First-principles data

| Compound | Symmetry | Case | Theory | Remark | Result |
|---|---|---|---|---|---|
| Mg2SiO4 | P-3m1, No. 164 | substitutional niobium impurity at the silicon site, 1/6 substitution | r²SCAN | - | total magnetic moment per cell 1 μB |
| CsAlCl4 | Pnma, No. 62 | substitutional tellurium impurity at the chlorine site (site 1 of 3), 1/32 substitution | r²SCAN | - | total magnetic moment per cell 1 μB; maximum local spin moment 0.457 μB |
| Hf3SnS4Se4 | P3m1, No. 156 | substitutional antimony impurity at the sulfur site (site 2 of 4), 1/12 substitution | LDA | doubtful | total magnetic moment per cell 0.000 μB; maximum local spin moment 0.000 μB |
| Na5NpO6 | C2/m, No. 12 | neutral neptunium-on-sodium antisite (site 2 of 3), supercell of 36 atoms | PBEsol+SOC | doubtful: the moment doesn't fit the electron count, so bands are partly filled on this k-mesh | total magnetic moment per cell 4.937 μB; maximum local spin moment 1.918 μB; largest absolute orbital contribution to an atom's magnetic moment 1.797 μB |
| KLi2F3 | I4/mmm | neutral F vacancy (4-fold site), 54-atom cell | WC | - | total magnetic moment per cell 1 μB; maximum local spin moment 0.136 μB |
| monoclinic Ba2BiTaO6 | - | substitutional germanium impurity at the tantalum site, 1/4 substitution | vdW-DF-C09 | doubtful: the moment doesn't fit the electron count, so bands are partly filled on this k-mesh | total magnetic moment per cell 0.659 μB; maximum local spin moment 0.034 μB |
| Ca2SeTe | P4/mmm, No. 123 | substitutional arsenic impurity at the selenium site, As doping level: 10% | MS-PBEl | - | total magnetic moment per cell 1 μB |
| 3R-CuAlO2 | - | substitutional tantalum impurity at the copper site, Ta doping level: 25% | TASK | - | total magnetic moment per cell 2 μB; maximum local spin moment 1.047 μB |